First-principles data

PBE+D3(BJ) gives the (11-20) surface of Mg2Cl3Br (space group P-6m2) (6.5 Å film) an ionization potential of 6.66 eV.

r²SCAN predicts that In$_4$GaP$_2$As$_3$ (100) (space group Imm2) (film thickness 6.4 Å) has an ionization potential of 5.20 eV.

GGA-PBEsol gives hafnium germanate (001) (space group P2/c) (film thickness 9.9 Å) an ionization potential of 5.76 eV.

GGA-PBE gives GeSiCSn (11$\bar{2}$0) (space group P3m1) (film thickness 3.7 Å) an ionization potential of 4.69 eV.